First-principles data

[PET-MAD-S 1.6 (machine-learned potential)] TaHfC2 (tantalum hafnium carbide) (No. 166): volume = 12 A^3/atom
[MACE-MPA-0 (machine-learned potential)] Ti2IrPdSi4 (titanium iridium palladium silicide) (No. 6), -3% (001) biaxial strain: volume = 14 A^3/atom
[PBE] AsCaClMg (No. 25): volume = 25 A^3/atom
[PBE+D3(BJ)] ordered Hg0.5Cd0.5S0.5Te0.5 (No. 115): formation energy = -0.4 eV/atom